DFT results

the reactant complex of the gas-phase protolysis InCl2F + HCl → InCl3 + HF, singlet
functional: ωB97M-V//ωB97X-D3(BJ)
remark: not checked against measurements
enthalpy relative to the separated reactants at 298 K: -43.9 kJ/mol

reactant-side complex (gas-phase protolysis, SiBr<sub>2</sub>(NH<sub>2</sub>)<sub>2</sub> + NH<sub>3</sub> → SiBr(NH<sub>2</sub>)<sub>3</sub> + HBr), spin-zero state
functional: r²SCAN-D4//ωB97X-D3(BJ)
remark: not checked against measurements
enthalpy relative to the separated reactants at 298 K: -23.4 kJ/mol

the reactant complex of the gas-phase abstraction Ni(dmap)2 + CH3 → Ni(CH3N(CH3)CH2CH(CH2)O)(dmap) + CH4, doublet; dmap: 1-dimethylamino-2-propoxide
functional: r²SCAN-D4//ωB97X-D3(BJ)
remark: not checked against measurements
enthalpy relative to the separated reactants at 298 K: -9.3 kJ/mol

gas-phase adduct of TiI₄ with CH₃CH₂OH preceding protonolysis to Ti(CH₃CH₂O)I₃ and HI, spin-zero state
functional: r²SCAN-D4//ωB97X-D3(BJ)
remark: not checked against measurements
enthalpy relative to the separated reactants at 298 K: -40.6 kJ/mol

the product complex of the gas-phase abstraction Pt(CH3)2(CO)2 + O → Pt(CH2)(CH3)(CO)2 + OH, triplet
functional: PW6B95-D3(BJ)//ωB97X-D3(BJ)
remark: not checked against measurements
enthalpy relative to the separated reactants at 298 K: -56.0 kJ/mol

reactant complex of the gas-phase ligand exchange Hf(N(CH3)2)3Cp + Zn(C2H5)2 → Hf(N(CH3)2)2(C2H5)Cp + Zn(N(CH3)2)(C2H5), spin-zero state
functional: r²SCAN-D4//ωB97X-D3(BJ)
remark: not checked against measurements
enthalpy relative to the separated reactants at 298 K: -38.7 kJ/mol

reactant complex of the gas-phase ligand exchange AlH(C2H5)2 + AlH3 → AlH2(C2H5) + AlH2(C2H5), spin-zero state
functional: r²SCAN-D4//ωB97X-D3(BJ)
remark: not checked against measurements
enthalpy relative to the separated reactants at 298 K: -158.9 kJ/mol

precursor complex in the gas-phase ligand metathesis of SnCl<sub>2</sub> with SiH(CH<sub>3</sub>)<sub>3</sub> giving SnHCl and SiCl(CH<sub>3</sub>)<sub>3</sub>, spin-zero state
functional: ωB97M-V//ωB97X-D3(BJ)
remark: not checked against measurements
enthalpy relative to the separated reactants at 298 K: -35.3 kJ/mol

reactant complex of the gas-phase abstraction Pt(acac)2 + Cl → Pt(CH3C(O)CHC(CH2)O)(acac) + HCl, doublet; acac: acetylacetonate
functional: r²SCAN-D4//ωB97X-D3(BJ)
remark: not checked against measurements
enthalpy relative to the separated reactants at 298 K: -150.0 kJ/mol

reactant complex of the gas-phase protolysis Pt(CH3)2(cod) + CH3CH(CH3)OH → Pt(CH3CH(CH3)O)(CH3)(cod) + CH4, singlet; cod: 1,5-cyclooctadiene
functional: r²SCAN-D4//ωB97X-D3(BJ)
remark: not checked against measurements
enthalpy relative to the separated reactants at 298 K: -29.5 kJ/mol

Nb(CH<sub>3</sub>)F<sub>4</sub>···In(CH<sub>3</sub>)<sub>2</sub>F product complex formed by gas-phase ligand exchange between NbF<sub>5</sub> and In(CH<sub>3</sub>)<sub>3</sub>, spin-zero state
functional: ωB97M-V//ωB97X-D3(BJ)
remark: not checked against measurements
enthalpy relative to the separated reactants at 298 K: -105.5 kJ/mol

reactant complex of the gas-phase protolysis Ta(N(CH<sub>3</sub>)<sub>2</sub>)5 + H<sub>2</sub>O<sub>2</sub> → Ta(N(CH<sub>3</sub>)<sub>2</sub>)4(OOH) + HN(CH<sub>3</sub>)<sub>2</sub>, spin-zero state
functional: PBE0-D3(BJ)//ωB97X-D3(BJ)
remark: not checked against measurements
enthalpy relative to the separated reactants at 298 K: -34.9 kJ/mol

the product complex of the gas-phase ligand exchange MoH(O)2F + SiH4 → MoH2(O)2 + SiH3F, singlet
functional: ωB97M-V//ωB97X-D3(BJ)
remark: not checked against measurements
enthalpy relative to the separated reactants at 298 K: -3.8 kJ/mol

product-side complex in the gas-phase protolytic ligand exchange ZrF<sub>3</sub>I + HI → ZrF<sub>2</sub>I<sub>2</sub> + HF, spin-zero state
functional: r²SCAN-D4//ωB97X-D3(BJ)
remark: not checked against measurements
enthalpy relative to the separated reactants at 298 K: 5.6 kJ/mol

prereaction complex for the ligand exchange W(CH₃)₆(g) + AlCl₃(g) → W(CH₃)₅Cl(g) + Al(CH₃)Cl₂(g), spin-zero state
functional: r²SCAN-D4//ωB97X-D3(BJ)
remark: not checked against measurements
enthalpy relative to the separated reactants at 298 K: -57.2 kJ/mol

intermediate of the gas-phase ligand exchange MnCp2 + AlCl3 → MnCpCl + AlCpCl2, sextet, with both the old and the new bonds
functional: r²SCAN-D4//ωB97X-D3(BJ)
remark: not checked against measurements; a ground state's spin is unsure
enthalpy relative to the separated reactants at 298 K: -124.3 kJ/mol

the reactant complex of the gas-phase oxidative addition RhCl(CO) + PH3 → RhH(PH2)Cl(CO), triplet
functional: ωB97M-V//ωB97X-D3(BJ)
remark: not checked against measurements
enthalpy relative to the separated reactants at 298 K: -83.5 kJ/mol

the reactant complex of the gas-phase protolysis Ti(CH3)Cl3 + CH3CH(CH3)OH → Ti(CH3CH(CH3)O)(CH3)Cl2 + HCl, singlet
functional: PBE0-D3(BJ)//ωB97X-D3(BJ)
remark: not checked against measurements
enthalpy relative to the separated reactants at 298 K: -48.7 kJ/mol

an intermediate of the gas-phase ligand exchange Ta(CH3)2Br3 + Al(CH3)3 → Ta(CH3)3Br2 + Al(CH3)2Br, singlet, with both the old and the new bonds
functional: PBE0-D3(BJ)//ωB97X-D3(BJ)
remark: not checked against measurements
enthalpy relative to the separated reactants at 298 K: -33.8 kJ/mol

Ta(CH<sub>3</sub>)<sub>3</sub>Cl<sub>2</sub>···SiHCl reactant complex on the gas-phase insertion pathway to Ta(SiHCl<sub>2</sub>)(CH<sub>3</sub>)<sub>3</sub>Cl, spin-zero state
functional: ωB97M-V//ωB97X-D3(BJ)
remark: not checked against measurements
enthalpy relative to the separated reactants at 298 K: -73.0 kJ/mol

post-reactive complex for MoOF<sub>4</sub> + SiH<sub>2</sub>Cl<sub>2</sub> → MoO(SiHCl<sub>2</sub>)F<sub>3</sub> + HF (silylation, gas phase), spin-zero state
functional: PW6B95-D3(BJ)//ωB97X-D3(BJ)
remark: not checked against measurements
enthalpy relative to the separated reactants at 298 K: 61.7 kJ/mol

precursor complex in the gas-phase ligand metathesis of HfHF<sub>3</sub> with BH<sub>3</sub> giving HfH<sub>2</sub>F<sub>2</sub> and BH<sub>2</sub>F, spin-zero state
functional: ωB97M-V//ωB97X-D3(BJ)
remark: not checked against measurements
enthalpy relative to the separated reactants at 298 K: -194.9 kJ/mol

an intermediate of the gas-phase ligand exchange Cu(hfac)(cod) + BH3 → CuH(cod) + BH2OC(CF3)(CHC(CF3)(O)), singlet, with both the old and the new bonds; cod: 1,5-cyclooctadiene, hfac: hexafluoroacetylacetonate
functional: PW6B95-D3(BJ)//ωB97X-D3(BJ)
remark: not checked against measurements
enthalpy relative to the separated reactants at 298 K: -88.8 kJ/mol

reactant-side complex (gas-phase protolysis, Ta(OH)F<sub>4</sub> + H<sub>2</sub>O → Ta(OH)<sub>2</sub>F<sub>3</sub> + HF), spin-zero state
functional: PBE0-D3(BJ)//ωB97X-D3(BJ)
remark: not checked against measurements
enthalpy relative to the separated reactants at 298 K: -78.4 kJ/mol